Computed values

HSE06+D3 predicts that L10 TiRh has a Ti spin magnetic moment m<sub>s</sub> of 0.44 Bohr magnetons.
HSE06 predicts that Mn5Si3-type pentatitanium trisilicide has a Ti spin magnetic moment m<sub>s</sub> of 0.00 Bohr magnetons.
BEEF-vdW gives TiMn<sub>2</sub> Laves phase a Ti spin magnetic moment m<sub>s</sub> of 0.14 Bohr magnetons and a Mn spin magnetic moment m<sub>s</sub> of 0.98 Bohr magnetons.
r2SCAN+D4 gives rhombohedral titanous fluoride a Ti spin magnetic moment m<sub>s</sub> of 0.72 Bohr magnetons.
Experiment gives YTiO3 (Pnma) an ordered moment of 0.77 μB (powder, for Ti, low temperature, neutron diffraction). r2SCAN0 predicts that orthorhombic YTiO<sub>3</sub> has a Ti spin magnetic moment m<sub>s</sub> of 0.69 Bohr magnetons.
AM05 gives B2 TiCo (space group Pm-3m) a Ti spin magnetic moment m<sub>s</sub> of 0.00 Bohr magnetons and a Co spin magnetic moment m<sub>s</sub> of 0.00 Bohr magnetons.
optB86b-vdW predicts that TiAu2 (space group I4/mmm) has a Ti spin magnetic moment m<sub>s</sub> of 0.42 Bohr magnetons.
LDA predicts that A15 Ti<sub>3</sub>Ir has a Ti spin magnetic moment m<sub>s</sub> of 0.00 Bohr magnetons.
RPBE gives B2 titanium nickelide a Ti spin magnetic moment m<sub>s</sub> of 0.00 Bohr magnetons and a Ni spin magnetic moment m<sub>s</sub> of 0.00 Bohr magnetons.
r2SCAN predicts that LiTi<sub>2</sub>O<sub>4</sub> spinel has a Ti spin magnetic moment m<sub>s</sub> of 0.20 Bohr magnetons.
optB88-vdW gives Magnéli phase tetratitanium heptaoxide a Ti spin magnetic moment m<sub>s</sub> of 0.27 Bohr magnetons.
MS2 predicts that CsCl-type TiFe has a Ti spin magnetic moment m<sub>s</sub> of 0.00 Bohr magnetons and a Fe spin magnetic moment m<sub>s</sub> of 0.00 Bohr magnetons.
revPBE predicts that TiOCl (space group Pmmn) (remark: it relaxed far from the starting structure) has a Ti spin magnetic moment m<sub>s</sub> of 0.29 Bohr magnetons.
RPBE gives half-Heusler TiNiSb a Ti spin magnetic moment m<sub>s</sub> of 0.00 Bohr magnetons.
r2SCAN predicts that cubic Ti<sub>4</sub>Ni<sub>2</sub>O (space group Fd-3m) has a Ti spin magnetic moment m<sub>s</sub> of 0.46 Bohr magnetons and a Ni spin magnetic moment m<sub>s</sub> of 0.42 Bohr magnetons.
LDA predicts that CdI2-type titanium(II) chloride has a Ti spin magnetic moment m<sub>s</sub> of 0.00 Bohr magnetons.